At the PBEsol+SOC level, a neutral palladium vacancy (VPd) in PdLuLiGe (#216) (32-atom cell, from the pure elements) (remark: doubtful: it includes the strain energy of another functional's geometry) shows an energy of formation of 2.07 eV.
At the PET-MAD-S 1.6 (machine-learned potential) level, Ag$_{3}$NaRa$_{2}$Si$_{2}$S$_{8}$ (#3) (remark: doubtful: the cell and its end members may not have kept one structure) shows an energy relative to the composition-weighted average of RaAg$_{2}$SiS$_{4}$ and RaNa$_{2}$SiS$_{4}$ in their I222 forms of -1.558 meV atom⁻¹.
At the GGA-PBEsol level, SnAg$_{4}$Au (#6) shows a crystallographic density D$_{x}$ of 11.61 g cm⁻³, an average nearest-neighbour interatomic distance of 2.851 Å and an avg. distance from Ag to its 12 NNs of 2.936 Å.
At the rVV10 level, Zr2I2BrCl (P1) shows a hole effective mass (harmonic mean over directions) of 1.032 m_0, a VRH shear modulus G of 15.03 GPa, a VRH-averaged elastic modulus E of 37.88 GPa, a highest zone-center phonon frequency of the computed cell of 281.9 cm-1, an energy relative to the composition-weighted average of ZrICl and ZrIBr in their Cm forms of 2.023 meV atom⁻¹ and a polycrystalline Poisson's ratio ν (Hill average) of 0.260.
According to rev-vdW-DF2, HfMoZr$_{2}$Se$_{8}$ (C2/m) has a heat of formation of -1.08 eV per atom.
At the SevenNet-0 (machine-learned potential) level, In$_{8}$Au$_{4}$Ti$_{3}$Zr (#139) shows a heat of formation of -0.20 eV per atom.
According to r²SCAN, Ir2RhSn4 (P1) has a volume per atom of 20.0 Å3/atom.
At the HSE level, a niobium substitutional on tantalum (NbTa) (site 1 of 2) in AlTa$_{3}$B$_{8}$ (#191) (1 in 12) shows a DOS near E$_{F}$ (about ±0.4 eV) of 0.217 states/eV per atom.
According to optPBE-vdW, a neutral lanthanum vacancy (VLa) (4-fold site) in SnLa$_{3}$O$_{2}$ (#139) (30-atom cell, from the pure elements) (remark: doubtful: it includes the strain energy of another functional's geometry) has an energy of formation of 0.00 eV.
At the OFR2 level, neutral nitrogen at an interstitial site (N$_\text{i}$) in Ag$_{3}$Sc$_{2}$ (#139) (25-atom cell) shows a DOS near E$_{F}$ (about ±0.4 eV) of 0.620 states/eV per atom.
At the HSE level, a 2D form of Pt$_{2}$VMoSe$_{8}$ (#3) (2 layers) shows an E$_{vac}$ − E$_{CBM}$ of 4.60 eV.
At the GGA-PBEsol level, ordered Ta$_{0.25}$Nb$_{1.75}$O$_{3}$ (#146) shows a heat of formation of -2.51 eV per atom.
According to HSE, a (010)-oriented surface of CdAg$_{2}$SiSSe$_{3}$ (#8) (4.1 Å film) has an IP of 6.04 eV.
At the HSE level, a magnesium substitutional on scandium (MgSc) in scandium dioxide (#12) (1 in 8) (remark: doubtful: it includes the strain energy of another functional's geometry) shows a ΔE$_{sub}$ of 5.52 eV.
At the PET-MAD-S 1.6 (machine-learned potential) level, AuCu3-type YTl3 (Pm-3m) shows a heat of formation of -0.33 eV per atom.
At the PET-OMat-S (machine-learned potential) level, VTa$_{5}$Si$_{2}$ (#115) shows a heat of formation of -0.27 eV per atom.